Calculated properties

r2SCAN+rVV10 predicts that the reaction Si-O + HCl → Si-Cl + H-O of one molecule with one Si-O bond in SiO<sub>2</sub> (amorphous, densified) (at one 1.62 Å bond picked as typical, with the attacked Si bonded to 4 O, and the leaving O to 2 Si at an angle of 139° to the bond) (remark: this method missed its lab check on reaction energies; the glass is a bond-switching model; the attacked bond doesn't fully break) has a reaction free energy (25 °C, 1 bar of each gas) of 2.45 eV, a reaction free energy (400 °C, 1 bar of each gas) of 3.06 eV and a reaction free energy (900 °C, 1 bar of each gas) of 3.85 eV.
HSE06 predicts that La<sub>Zr</sub>–Y<sub>Zr</sub> in monoclinic ZrO<sub>2</sub> (charge -1, spin 1/2, about C1 symmetry, nucleus: O with 1 Zr at 2.08 Å, 1 O at 2.14 Å, 1 Y at 2.17 Å and 1 La at 2.31 Å, with the most spin) (remark: this charge is never the stable one) has a PAW-sphere p spin population of the atom of 0.467 electrons.
G0W0 from r2SCAN + r2SCAN relaxation energies gives the Ti<sub>Ga</sub> defect in cubic ordered Ga<sub>0.875</sub>Al<sub>0.125</sub>As (space group F-43m, no. 216) (an ordered alloy, on the 24g site with 4 As neighbours at a mean 2.46 Å) (remark: spin-orbit coupling matters here, and is left out; less sure for a partly filled d or f shell; not converged with the cell's size; not checked against measurements) a (0/+1) level relative to the valence band maximum of 0.82 eV.
r²SCAN gives an O atom (bonded to 3 Ga; 3.92 Å from the defect) at interstitial H (charge -1; as a hydroxyl; nearest metals Ga at 2.5 Å, Ga at 2.6 Å, Ga at 2.8 Å, Ga at 3.0 Å and Ga at 3.2 Å) in amorphous In-Ga oxide (In:Ga = 1:5) (remark: such values missed their lab check; a learned potential made the glass; metals trap two of the electrons, and in HSE06 such forms are almost never as stable as charge +1; includes a lasting rearrangement of the glass) a C_Q(¹⁷O) of 3.34 MHz and an EFG asymmetry parameter η of 0.55.
PBEsol ΔSCF on r2SCAN+rVV10 geometries gives a surface Ru atom (bonded to H and 9 Ru; level with the adsorbate-free surface's top heavy atom) beside intact adsorbed SiH2(NHtBu)2 on uncovered (0001) face of ruthenium (coverage 0.63 per nm²) (remark: its lab check passed, but had no case like this; at best metastable, as a reacted form is lower) a Ru 3d5/2 BE (vs. E<sub>F</sub>, one-point calibration to experiment) of 279.70 eV and a Ru 3d5/2 binding energy shift relative to the substrate peak of -0.30 eV.
LDA on PBEsol geometries gives random substitution of tungsten by titanium in cubic W (space group Im-3m, no. 229) (6.0 per 100 lattice sites) a density of states at the Fermi level of 0.39 states/(eV atom).
r²SCAN predicts that an In atom (bonded to 4 O; to 5 O without the defect; 2.57 Å from the defect) at an O vacancy (charge +2; the missing O was bonded to 1 In, 1 Ga and 2 Zn; nearest metals Zn at 2.2 Å, Zn at 2.4 Å, Ga at 2.5 Å, In at 2.6 Å and Ga at 3.5 Å) in amorphous InGaZnO<sub>4</sub> (remark: not checked against measurements; a learned potential made the glass; without the cell's charged background, about 0.2 eV higher per unit of positive charge; with the core hole its sign may differ) has an initial-state In 1s core-level binding energy shift relative to the In average in the defect-free film of 0.73 eV and a ΔE<sub>B</sub>(In 1s, initial state) with respect to the same site in the defect-free cell of 0.38 eV.
HSE06 gives P on Si's site with added H near the interface of SiO2 on the polar faces of 4H-SiC (0.8 Å into the 4H-SiC from interface 1, the Si face, (0001), of 4H-SiC against SiO2) (remark: one site in one model; this method missed its lab check) a +2/+1 CTL referenced to the 4H-SiC VBM of 0.94 eV.
transition-state theory with Eckart tunneling on r2SCAN-D4//ωB97X-D3(BJ) gives the gas-phase reaction MoO2(acac)2 + SiH3NHSiH3 → MoO(N(SiH3)2)(acac)2(OH) (second reactant: a molecular model of an imide bridge; surface modeled: silicon nitride; acac: acetylacetonate) (remark: not checked against measurements; part of the path wasn't followed, so the barrier may be higher) a log10 rate constant (cm3 molecule-1 s-1, 100 °C, high-P limit) of -30.1, a log10 rate constant (cm3 molecule-1 s-1, 200 °C, high-P limit) of -27.4, a log10 rate constant (cm3 molecule-1 s-1, 300 °C, high-P limit) of -25.5 and a log10 rate constant (cm3 molecule-1 s-1, 400 °C, high-P limit) of -24.1.
r2SCAN+rVV10 gives a gain peak (mostly the umbrella of CH3 bonded to Si) in the infrared difference spectrum (after less before, reacting groups only, field normal to the surface, 20 cm-1 line width) of the step N-H* + SiMe3(NMe2) → N-SiMe3* + HNMe2 on amorphous Si3N4 with 4.3 NH2 and 4.3 NH per nm² (1.2 nm² cell) (remark: not checked against measurements; one small patch, and a learned potential made the glass; the product may have lower forms) an IR intensity gained per cell (single-line equivalent at equal height) of 15 km/mol.
HSE06 gives Ga on As's site next to Si on As's site in zinc-blende GaAs (space group F-43m) (in its lowest form at each charge) a change in charged-state formation energy at E<sub>F</sub> = VBM, q = -1, hydrostatic ΔV/V = -1.5% of 45 meV, a change in charged-state formation energy at E<sub>F</sub> = VBM, q = -1, hydrostatic ΔV/V = +1.5% of -52 meV, a formation energy shift for q = -1 at E<sub>F</sub> = E<sub>V</sub> under +2% in-plane biaxial strain on (001), energetically preferred orientation of -275 meV, a ΔE<sub>form</sub> (-1% strain, uniaxial stress ∥ [110], q = -1, E<sub>F</sub> at VBM, most stable orientation) of -123 meV and a ΔE<sub>form</sub> (+1% strain, uniaxial stress ∥ [110], q = -1, E<sub>F</sub> at VBM, most stable orientation) of -81 meV.
r2SCAN+rVV10 gives the reaction BH3(g) + Cl* → BH2* + HCl(g) (exchange with a surface group; the two bonds swap partners) at a surface Ge atom on Cl-covered Ge(111) (1.25 nm² cell) (remark: not checked against measurements) an adsorption energy of the reactant before it reacts (negative values mean binding) of -0.25 eV, a ΔE<sub>rxn</sub> from the separated reactants to the separated products of 0.31 eV, an energy of reaction from isolated reactants to adsorbed products, before any product desorbs of 0.17 eV and an E<sub>des</sub> of the gaseous product of 0.14 eV.
HSE06 gives N replacing O, plus added H, near the interface of an amorphous Al<sub>2</sub>O<sub>3</sub> layer on amorphous In<sub>3</sub>GaZn<sub>2</sub>O<sub>8</sub> (0.1 Å into the amorphous In3GaZn2O8 from interface 1) (remark: one site in one model; this method missed its lab check) an isotropic HFCC (14N) of the atom with the largest spin population, charge state +1 of 34.5 MHz.
optB88-vdW on rev-vdW-DF2 geometries predicts that an ordered monolayer of the amine C18H39N (R-NH2 → RNH2*, R = octadecyl) on clean Ni(111) single-crystal surface (3.85 molecules per nm², 1 per cell) (remark: not checked against measurements; noisy by about 0.05 eV) has a substrate work function before coating of 5.40 eV.
LAK on r2SCAN geometries predicts that GaAlAs2 (P-4m2) with Be on 6.25% of the Al sites (6.8×10²⁰ cm⁻³) (ordered alloy, periodic array of neutral dopants, at the undoped r2SCAN lattice, no spin-orbit coupling) (remark: not checked against measurements) has a depth of the Fermi level below the VBM of 0.187 eV and an E<sub>C</sub> − E<sub>F</sub> of 1.957 eV.
r2SCAN+rVV10 gives a C atom (in C2H5Al; bonded to 2 H, C and Al) of the adsorbed product of the step O-H* + O-AlEt2* → (O)2AlEt* + C2H6 (earlier: AlEt3 monomer binds at O-H and loses Et as C2H6) on hydroxyl-terminated α-Al<sub>2</sub>O<sub>3</sub>(0001) at a bridging OH coverage of 15.3 nm⁻² (coverage 0.73 per nm²) (remark: the product may have lower forms) a vertical offset Δz from the highest non-H atom of the pre-adsorption surface of 2.6 Å.
r²SCAN gives In on Si's site near the interface of pseudomorphic Si0.75Ge0.25 on Si(001) (3.4 Å into the Si0.75Ge0.25 from interface 1) (remark: one site in one model; shallow levels aren't counted) a lowest-energy charge state over the entire Si<sub>0.75</sub>Ge<sub>0.25</sub> bandgap of -1 e.
LAK on r2SCAN geometries predicts that an O atom (bonded to 1 In and 2 Zn; 3.09 Å from the defect) at an O vacancy (charge +2; the missing O was bonded to 2 In and 2 Ga; nearest metals Ga at 2.4 Å, In at 2.5 Å, Ga at 2.6 Å, In at 2.9 Å and In at 3.6 Å) in a-In–Ga–Zn–O with cation ratio In:Ga:Zn = 2:3:1 (remark: such values missed their lab check; a learned potential made the glass) has a C_Q(¹⁷O) of -4.71 MHz.
HSE06 gives H-adatom-decorated Y_W in isolated 1L 2H-WS<sub>2</sub> (remark: a charge is only barely stable) an equilibrium charge state at midgap of -1 e, an upper limit of the stable charge-state range of 1 e and a lower end of the range of stable charges of -2 e.
HSE06 gives S<sub>O</sub>–V<sub>Zn</sub> in wurtzite ZnO (space group P6<sub>3</sub>mc, no. 186) (charge -1, spin 1/2, about Cs symmetry, nucleus: O with 3 Zn at 1.90 Å, 2.99 Å from the atom with the most spin) (remark: this charge is never the stable one) a ¹⁷O A-tensor eigenvalue of smallest magnitude of -4.00 MHz, a ¹⁷O principal hyperfine coupling constant (middle by magnitude) of -4.09 MHz, a largest-magnitude principal value of the ¹⁷O hyperfine tensor of -53.3 MHz and a core-polarisation term of the isotropic ¹⁷O HFCC of 14.2 MHz.
r2SCAN on HSE06 geometries gives Mg on C's site next to a vacancy of C in C (space group Fd-3m) (charge -2, spin 1, about D3d symmetry) (remark: such values missed their lab check; not corrected for spin contamination) a spin-spin dipolar zero-field splitting parameter D of 872 MHz and an absolute value of the rhombic ZFS parameter E (spin-spin part) of 0.00 MHz.
harmonic transition-state theory on rev-vdW-DF2 predicts that HCl* → Cl* + H* bond scission on Si-terminated IrSi (011), axes labelled b < a < c, pre-covered with 12.7 F nm⁻² (1.57 nm² cell) (remark: this method missed its lab check on clean surfaces' barriers; the layer has a lower arrangement that the search missed; the surface itself rearranges; counts from the reactant's rearranged layer; the search may have missed a lower arrangement of the layer; may include a further rebuilding of the surface; the layer is metastable; any barrier to entering the layer is left out; only an estimate, as no saddle converged) has a log10 of the unblocked reaction probability per gas-surface encounter at 300 °C (no blocking by the layer) of -1.1.
rev-vdW-DF2 with HSE06 band edges gives the Au<sub>i</sub> defect in MgAl<sub>2</sub>O<sub>4</sub> spinel (space group Fd-3m, no. 227) (with the pure elements as reservoirs) (remark: a lower state may be missing; not checked against measurements) a defect formation energy with E<sub>F</sub> halfway between the VBM and CBM of 7.64 eV and a thermodynamically stable charge state at E<sub>F</sub> = E<sub>VBM</sub> + E<sub>g</sub>/2 of 1 e.
r2SCAN on HSE06 geometries gives the Rh<sub>Ga</sub> defect in beta-Ga<sub>2</sub>O<sub>3</sub> (charge +2, spin 1, on the Ga site with 6 O at a mean 2.00 Å, about Cs symmetry, nucleus: Ga with 4 O at 1.81 to 1.91 Å, 3.38 Å from the atom with the most spin, mean of 2 alike) (remark: the isotropic part lacks core polarization; in a test radical the isotropic part was over 25% off the all-electron value) an isotropic hf interaction constant a of ⁶⁹Ga of -11.2 MHz and an anisotropic part (A∥ − a<sub>iso</sub>)/2 of the ⁶⁹Ga hyperfine interaction of 1.26 MHz.
ωB97M-V//r2SCAN+rVV10 predicts that the reaction O-H* + LaCp3 → O-La(C5H5)2* + CpH (first ligand exchange) on hydroxylated hexagonal La<sub>2</sub>O<sub>3</sub>(0001) surface with 10.0 OH/nm² (1.20 nm² cell) (remark: not checked against measurements) has an adsorption energy of the reactant before it reacts (negative values mean binding) of -2.17 eV, a ΔE<sub>rxn</sub> from the separated reactants to the separated products of -0.86 eV, an energy of reaction from isolated reactants to isolated products, at the best site identified of -1.22 eV, an energy of reaction from isolated reactants to adsorbed products, before any product desorbs of -1.57 eV and an E<sub>des</sub> of the gaseous product of 0.71 eV.
r2SCAN+rVV10 on rev-vdW-DF2 geometries gives an ordered monolayer of the carboxylic acid C7HF5O2 (R-COOH → RCOO* + ½ H2, R = pentafluorophenyl) on clean Ag(111) single-crystal surface (3.47 molecules per nm², 2 per cell) (remark: this kind of calculation missed its lab check; such changes were mostly too negative) a coating-induced work function change of 1.12 eV.
ωB97M-V/SMD//B3LYP-D4 gives the third transition state in the aqueous cleavage of the Si-Si bond of SiH2F-SiH3 (a cluster model of silicon) by water (helped by NH3) (3 further explicit waters, etchant at 1 mol/L, associative path; at this point: H transfer) an IAO atomic charge at the Si centre of 1.42 e and a net atomic charge of the leaving Si from IAO population analysis of -0.11 e.
harmonic transition-state theory on RPBE//rev-vdW-DF2 predicts that CCCHCCF* → CCCHCC* + F* on θ-CuAl<sub>2</sub>(101) (Al/Cu-terminated) has a log10 of the forward rate coefficient in s⁻¹ at 200 °C of 6.5, a log10 of the forward rate coefficient in s⁻¹ at 300 °C of 7.5, a log10 of the forward rate coefficient in s⁻¹ at 400 °C of 8.3 and a log10 of the reverse rate constant in s⁻¹ at 300 °C, per site at unit coverages of -6.3.
HSE06 gives Cr on Ti's site in tetragonal SrTiO3 (space group I4/mcm) (charge -1, spin 3/2, about C1 symmetry, nucleus: Ti with 6 O at 1.86 to 2.05 Å, 3.84 Å from the atom with the most spin, mean of 3 alike) (remark: hardly checked against measurements for such a metal; some of the distortion may be the host's own; its structure isn't quite that of the measured centre) a smallest-magnitude principal value of the ⁴⁷Ti hyperfine tensor of 0.87 MHz, a ⁴⁷Ti principal hyperfine coupling constant (intermediate in magnitude) of 0.94 MHz, a principal titanium-47 hyperfine parameter of greatest magnitude of 0.96 MHz and a core spin-polarisation contribution to the ⁴⁷Ti Fermi contact term of 0.18 MHz.
r²SCAN predicts that interstitial O next to interstitial O in cubic Y2O3 (space group Ia-3) (charge 0, C1 symmetry, atom: the defect's O with the shorter distance to its nearest O, with 1 O and 3 Y as neighbours) has an ω<sub>E</sub> (stiffest axis, all other atoms clamped) of 653 cm⁻¹, a second-highest vibrational wavenumber from the single-atom partial Hessian (all other atoms frozen) of 522 cm⁻¹ and an Einstein wavenumber along the softest principal axis (all other atoms fixed) of 290 cm⁻¹.
HSE06 gives the Pd<sub>i</sub> defect in monoclinic ordered Ga<sub>0.125</sub>Al<sub>0.875</sub>N (space group Cm, no. 8) (an ordered alloy) (remark: a lower state may be missing; a charge may not be stable; this method missed its lab check) a max. stable charge state q of 3 e.
PBEsol gives Pca2_1 ZrO<sub>2</sub>:(Y,Gd) with 3.12% Y and 3.12% Gd on the cation sublattice and 1.56% charge-compensating V_O on the O sublattice (stress-free, one quasi-random Zr30YGdO63 cell, single domain, axis 1 the long one and 3 along the polarization as counted from fluorite) (remark: not checked against measurements) an elastic stiffness C<sub>11</sub> of 346 GPa, an elastic stiffness C<sub>22</sub> of 360 GPa, an elastic stiffness C<sub>33</sub> of 354 GPa, an elastic stiffness C<sub>23</sub> of 122 GPa, an elastic stiffness C<sub>13</sub> of 112 GPa and an elastic stiffness C<sub>12</sub> of 142 GPa.